DFT results

HSE06 on r2SCAN+rVV10 geometries run on Zr-doped wurtzite AlN with Zr on 6.25% of cation sites and charge-compensating vacancies on 2.08% of cation sites, (0001) film, equibiaxial strain +1%, one SQS realization (Al44Zr3N48), lowest unconstrained path found for polarization switching in 48 f.u. finished: calculated band gap (at the transition state) = 3.51 eV
optB86b-vdW on r2SCAN geometries run on V2N [P-31m], dissolved Re, rich limits set by the pure elements or spontaneous vacancies, ignoring other compounds (remark: not checked against measurements) finished: equilibrium activation energy of diffusion as an interstitial, from its most stable site (V-rich) = 5.80 eV, equilibrium activation energy of diffusion as an interstitial, from its most stable site (N-rich) = 7.44 eV
r²SCAN run on baddeleyite (zirconium oxide), tin-for-zirconium substitution, net magnetization 1 μB (q = -1), 0 μB (q = -2) (remark: one charge is never the lowest (negative U); this method missed its lab check) finished: transition level above valence band (-1/-2) = 3.49 eV, transition level below conduction band (-1/-2) = 0.66 eV
r²SCAN run on a-GaZnO (Ga:Zn = 1:2), O atom (bonded to 1 Ga and 2 Zn at 1.84 to 1.90 Å), quenched sample no. 5, free of defects (remark: such values missed their lab check; a learned potential made the glass) finished: quadrupole coupling C_Q of ¹⁷O = 3.93 MHz, field-gradient asymmetry η = 0.48
GGA-PBEsol run on polar o-ZrO2 with 6.25% of the cations replaced by Na and 4.69% of the O sites left vacant as compensation, σ = 0, single SQS configuration, Zr30Na2O61 (remark: not checked against measurements) finished: mean optical permittivity = 5.27
PBEsol ΔSCF on r2SCAN geometries run on α-quartz germanium oxide [P3121, trigonal], complex formed by an aluminum-for-germanium substitution and a fluorine-for-oxygen substitution, charge 0, atom: Al with 3 O at 1.70 to 1.72 Å and 1 F at 1.87 Å, part of the defect (remark: such values missed their lab check, which had only other elements) finished: core-level Al 2p binding-energy shift (relative to Al on Ge's site at charge -1) = 1.60 eV
rev-vdW-DF2//r2SCAN+rVV10 run on α-cristobalite SiO2(101) surface with 4.9 single silanol groups/nm², reaction O-AlCl2* + N2H4 → O-AlCl(NHNH2)* + HCl (co-reactant's ligand exchange; following O-H* + AlCl3 → O-AlCl2* + HCl; the grafted Al is bonded to one O and one OH of the surface), computational cell spanning 1.63 nm^2 (remark: r2SCAN+rVV10 missed its lab check on barriers; the products lie above the transition state; the saddle covers only part of the step) finished: activation barrier (from the adsorbed state) = 1.30 eV, transition-state energy (relative to the separated reactants) = 0.11 eV, overall barrier (largest rise from any state to a later one, desorption included) = 1.74 eV
r2SCAN on HSE06 geometries run on zinc-blende GaAs [F-43m], interstitial W, charge +1, spin 1/2, about C3v symmetry, nucleus: Ga with 4 As at 2.37 to 2.48 Å and 1 W at 2.74 Å, 2.74 Å from the atom with the most spin (remark: the isotropic part lacks core polarization; in a test radical the isotropic part was over 25% off the all-electron value) finished: isotropic ⁶⁹Ga hyperfine coupling a = -122 MHz, axial ⁶⁹Ga hyperfine coupling b (A∥ = a + 2b) = 2.93 MHz
GGA-PBEsol run on AlN(10-10), with one NH2 on each top Al and one H on each top N, band of the antisymmetric N-C stretch of CH3 bonded to N (the higher in wavenumber of 2 such; 2 modes per cell) at the reacting site after the step N-H* + Hf(NMe2)4 → N-Hf(NMe2)3* + HNMe2, 0.9 nm² cell (remark: not checked against measurements; the product may have lower forms; rough, from few k-points) finished: infrared intensity (per cell, summed over both in-plane directions) = 81 km/mol
r2SCAN+rVV10//rev-vdW-DF2 run on TiCl4 adsorbed on Al-terminated Al3Ti(110) precovered with 3.6 CH3CH(CH2)CH3 per nm², 1.4 nm² cell (remark: a rough estimate, and no saddle) finished: energy to press the molecule through the layer, relative to the gas = 0.43 eV
PBEsol on r2SCAN geometries run on HfN [Fm-3m], Ga migration by the vacancy mechanism, on N's site, paired with a vacancy of N (remark: not checked against measurements; activation energies built on it missed their lab check) finished: migration barrier (in all three dimensions) = 3.55 eV, top of the highest hop in which the guest moves (above the lowest guest-vacancy pair) = 3.55 eV
LAK ΔSCF on r2SCAN geometries run on amorphous Ga-Zn oxide (Ga:Zn = 1:1), O atom (neighbours Ga at 1.88 Å (which has 5 O), Zn at 1.91 Å (4 O), Zn at 1.98 Å (5 O), Zn at 2.34 Å (5 O)), defect-free, quenched sample 4 (remark: not checked against measurements; a learned potential made the glass) finished: core-level O 1s binding-energy shift (relative to its element's mean in the defect-free film) = -0.34 eV
r²SCAN run on a-InZnO (In:Zn = 1:2), Zn atom (bonded to 4 O; 2.15 Å from the defect) at an O vacancy (charge +2; the missing O was bonded to 5 Zn; nearest metals Zn at 2.0 Å, Zn at 2.1 Å, Zn at 2.1 Å, Zn at 2.5 Å and Zn at 2.5 Å) (remark: not checked against measurements; a learned potential made the glass; includes a lasting rearrangement of the glass; without the cell's charged background, about 0.2 eV higher per unit of positive charge; with the core hole its sign may differ) finished: initial-state Zn 1s binding-energy shift (relative to its element's mean in the defect-free film) = 0.07 eV, initial-state Zn 1s binding-energy shift (relative to the same atom without the defect) = -0.04 eV
r2SCAN+rVV10 run on aluminium antimonide, interstitial gold (remark: a lower state may be missing) finished: unpaired electrons (charge +1) = 0.0, unpaired electrons (charge 0) = 1, unpaired electrons (charge -1) = 0.0
r²SCAN run on orthorhombic molybdenum mononitride [Pnma, orthorhombic], interstitial phosphorus, most stable configuration, P on the site of a displaced N atom, 6 Mo and 7 N neighboring P, host N left off lattice positions finished: Bader charge of P = -0.90 e, Bader volume of P = 13.5 Å³
HSE06 on r2SCAN geometries run on non-crystalline In–Ga–Zn oxide with [In]:[Ga]:[Zn] = 2:1:1, H atom (neighbours Ga at 1.60 Å (which has 3 O), In at 2.10 Å (4 O); nearest O at 2.60 and 2.60 Å) at an O vacancy holding one H (charge -1; as H on metal; the missing O was bonded to 2 In and 1 Ga; nearest metals In at 2.0 Å, In at 2.1 Å, Ga at 2.1 Å, Zn at 2.7 Å and Zn at 3.2 Å) (remark: such values missed their lab check, which had only other elements; a learned potential made the glass; it may ionize in a larger cell; metals trap two of the electrons, and in HSE06 such forms are almost never as stable as charge +1) finished: quadrupole coupling C_Q of ²H = 0.082 MHz, field-gradient asymmetry η = 0.11